amorphous ternary oxide containing indium and zinc in a mole ratio of 1 to 5, H atom (neighbours Zn at 1.69 Å (which has 3 O), Zn at 1.74 Å (3 O), Zn at 1.75 Å (3 O); nearest O at 2.36 and 2.52 Å) at an O vacancy with one H 3.3 Å away (charge 0; as H on metal; the missing O was bonded to 4 Zn; the metals nearest to the vacant site are In at 1.8 Å, Zn at 2.0 Å, Zn at 2.1 Å, In at 2.5 Å and Zn at 3.4 Å) by HSE06 on r²SCAN geometries (remark: not checked against measurements; a learned potential made the glass; it may ionize in a larger cell; this form is never the stable one in HSE06) => isotropic ¹H HFCC 2.5 MHz, ¹H HFCC (smallest-magnitude principal component) 1.4 MHz, intermediate-magnitude principal value of the ¹H hyperfine tensor 1.7 MHz, ¹H hyperfine coupling tensor principal component (largest in magnitude) 4.3 MHz
amorphous mixed oxide of indium, gallium and zinc in the atomic proportions 2:1:1, H atom (neighbours Ga at 1.70 Å (which has 4 O), In at 2.04 Å (2 O); nearest O at 2.54 and 2.68 Å) at an O vacancy holding one H (charge 0; as H on metal; the missing O was bonded to 1 In, 1 Ga and 1 Zn; nearest metals Ga at 1.7 Å, Zn at 1.9 Å, In at 2.5 Å, In at 3.7 Å and In at 3.9 Å) by LAK on r²SCAN geometries (remark: not checked against measurements; a learned potential made the glass; it may ionize in a larger cell; this form is never the stable one in HSE06) => isotropic ¹H HFCC 73.2 MHz, ¹H HFCC (smallest-magnitude principal component) 67.7 MHz, intermediate-magnitude principal value of the ¹H hyperfine tensor 69.5 MHz, ¹H hyperfine coupling tensor principal component (largest in magnitude) 82.5 MHz
amorphous mixed oxide of indium, gallium and zinc in the atomic proportions 1:3:6, H atom (neighbours Zn at 1.73 Å (which has 4 O), In at 2.03 Å (5 O); nearest O at 2.66 and 2.68 Å) at an O vacancy holding one H (charge 0; as H on metal; the missing O was bonded to 3 In and 1 Zn; nearest metals Zn at 2.3 Å, In at 2.3 Å, In at 2.3 Å, In at 2.6 Å and In at 3.0 Å) by DFT-r2SCAN (remark: not checked against measurements; a learned potential made the glass; it may ionize in a larger cell; this form is never the stable one in HSE06) => isotropic ¹H HFCC 68.9 MHz, ¹H HFCC (smallest-magnitude principal component) 65.9 MHz, intermediate-magnitude principal value of the ¹H hyperfine tensor 66.7 MHz, ¹H hyperfine coupling tensor principal component (largest in magnitude) 74.0 MHz
amorphous ternary oxide containing indium and zinc in a mole ratio of 2 to 1, H atom (neighbours Zn at 1.77 Å (which has 4 O), In at 2.02 Å (5 O), In at 2.14 Å (4 O); nearest O at 2.35 and 2.55 Å) at an O vacancy with one H 3.1 Å away (charge 0; as H on metal; the missing O was bonded to 3 In and 1 Zn; the metals nearest to the vacant site are In at 1.8 Å, In at 2.2 Å, In at 2.2 Å, In at 3.4 Å and In at 3.5 Å) by DFT-r2SCAN (remark: not checked against measurements; a learned potential made the glass; the structure isn't a minimum in HSE06; this form is never the stable one in HSE06) => isotropic ¹H HFCC 123 MHz, ¹H HFCC (smallest-magnitude principal component) 121 MHz, intermediate-magnitude principal value of the ¹H hyperfine tensor 123 MHz, ¹H hyperfine coupling tensor principal component (largest in magnitude) 126 MHz
amorphous Ga2O3, H atom (neighbours Ga at 1.54 Å (which has 3 O); nearest O at 2.86 and 2.87 Å) at an O vacancy holding one H (charge 0; as H on metal; the missing O was bonded to 3 Ga; nearest metals Ga at 1.6 Å, Ga at 1.8 Å, Ga at 2.3 Å, Ga at 3.3 Å and Ga at 3.7 Å) by DFT-r2SCAN (remark: not checked against measurements; a learned potential made the glass; this form is never the stable one in HSE06) => isotropic ¹H HFCC 101 MHz, ¹H HFCC (smallest-magnitude principal component) 98.0 MHz, intermediate-magnitude principal value of the ¹H hyperfine tensor 100 MHz, ¹H hyperfine coupling tensor principal component (largest in magnitude) 105 MHz
amorphous mixed oxide of indium, gallium and zinc in the atomic proportions 2:1:2, H that isn't a hydroxyl's at an O vacancy holding one H (charge 0; with one electron trapped on metals) by LAK on r²SCAN geometries (remark: not checked against measurements; a learned potential made the glass; such forms are almost never the stable ones; some sites may ionize in a larger cell; some sites have a separate and much higher structure than the next lower charge's) => A_iso(¹H) (avg. of 12 sites) 49 MHz, lowest isotropic hyperfine constant of ¹H across 12 sites -4.0 MHz, ¹H isotropic hyperfine parameter (upper end of the range over 12 sites) 106 MHz, 1σ spread in A_iso(¹H) across 12 sites 40 MHz
amorphous mixed oxide of indium, gallium and zinc in the atomic proportions 4:2:3, H atom (neighbours In at 1.80 Å (which has 4 O), Zn at 1.85 Å (3 O); nearest O at 2.80 and 2.81 Å) at an O vacancy holding one H (charge 0; as H on metal; the missing O was bonded to 2 In and 1 Zn; nearest metals Zn at 1.8 Å, In at 1.8 Å, In at 3.3 Å, Ga at 3.5 Å and In at 3.5 Å) by HSE06 on r²SCAN geometries (remark: not checked against measurements; a learned potential made the glass; it may ionize in a larger cell; this form is never the stable one in HSE06) => isotropic ¹H HFCC 16.8 MHz, ¹H HFCC (smallest-magnitude principal component) 15.9 MHz, intermediate-magnitude principal value of the ¹H hyperfine tensor 16.3 MHz, ¹H hyperfine coupling tensor principal component (largest in magnitude) 18.3 MHz
amorphous mixed oxide of indium, gallium and zinc in the atomic proportions 1:4:1, H atom (neighbours Ga at 1.67 Å (which has 3 O), Ga at 2.16 Å (3 O); nearest O at 2.35 and 2.43 Å) at an O vacancy with one H 2.2 Å away (charge 0; as H on metal; the missing O was bonded to 3 Ga; the metals nearest to the vacant site are Ga at 1.6 Å, Ga at 1.7 Å, Ga at 2.4 Å, Ga at 3.7 Å and Ga at 3.7 Å) by LAK on r²SCAN geometries (remark: not checked against measurements; a learned potential made the glass; this form is never the stable one in HSE06) => isotropic ¹H HFCC 593 MHz, ¹H HFCC (smallest-magnitude principal component) 587 MHz, intermediate-magnitude principal value of the ¹H hyperfine tensor 591 MHz, ¹H hyperfine coupling tensor principal component (largest in magnitude) 600 MHz
amorphous mixed oxide of indium, gallium and zinc in the atomic proportions 4:1:1, H atom (neighbours In at 1.91 Å (which has 4 O), In at 2.05 Å (5 O); nearest O at 2.70 and 2.85 Å) at an O vacancy holding one H (charge 0; as H on metal; the missing O was bonded to 3 In; nearest metals In at 1.9 Å, In at 2.3 Å, In at 2.8 Å, In at 3.1 Å and Ga at 3.1 Å) by HSE06 on r²SCAN geometries (remark: not checked against measurements; a learned potential made the glass; the structure isn't a minimum in HSE06; this form is never the stable one in HSE06) => isotropic ¹H HFCC 15.1 MHz, ¹H HFCC (smallest-magnitude principal component) 13.3 MHz, intermediate-magnitude principal value of the ¹H hyperfine tensor 13.6 MHz, ¹H hyperfine coupling tensor principal component (largest in magnitude) 18.6 MHz
amorphous mixed oxide of indium, gallium and zinc in the atomic proportions 2:3:1, H that isn't a hydroxyl's at an O vacancy holding one H (charge 0; with one electron trapped on metals) by DFT-r2SCAN (remark: not checked against measurements; a learned potential made the glass; such forms are almost never the stable ones; some sites may ionize in a larger cell; some sites aren't minima in HSE06; some sites have a separate and much higher structure than the next lower charge's) => A_iso(¹H) (avg. of 22 sites) 75 MHz, lowest isotropic hyperfine constant of ¹H across 22 sites 5.0 MHz, ¹H isotropic hyperfine parameter (upper end of the range over 22 sites) 368 MHz, 1σ spread in A_iso(¹H) across 22 sites 96 MHz, isotropic ¹H hyperfine constant averaged over the 5 sites coordinated by 1 Ga 29 MHz, isotropic ¹H hyperfine constant averaged over the 3 sites coordinated by 2 In 165 MHz
amorphous ternary oxide containing gallium and zinc in a mole ratio of 1 to 2, H atom (neighbours Ga at 1.58 Å (which has 3 O); nearest O at 2.70 and 2.71 Å) at an O vacancy holding one H (charge 0; as H on metal; the missing O was bonded to 2 Ga and 1 Zn; nearest metals Ga at 1.7 Å, Ga at 2.0 Å, Zn at 2.1 Å, Zn at 2.5 Å and Zn at 3.4 Å) by HSE06 on r²SCAN geometries (remark: not checked against measurements; a learned potential made the glass; this form is never the stable one in HSE06) => isotropic ¹H HFCC 72.6 MHz, ¹H HFCC (smallest-magnitude principal component) 65.0 MHz, intermediate-magnitude principal value of the ¹H hyperfine tensor 66.6 MHz, ¹H hyperfine coupling tensor principal component (largest in magnitude) 86.3 MHz
amorphous ternary oxide containing gallium and zinc in a mole ratio of 2 to 1, H that isn't a hydroxyl's at an O vacancy holding one H (charge 0; with one electron trapped on metals) by DFT-r2SCAN (remark: not checked against measurements; a learned potential made the glass; such forms are almost never the stable ones; some sites may ionize in a larger cell; some sites aren't minima in HSE06) => ¹H isotropic hyperfine interaction, mean for the 14 sites bonded to both 1 Ga and 1 Zn 55 MHz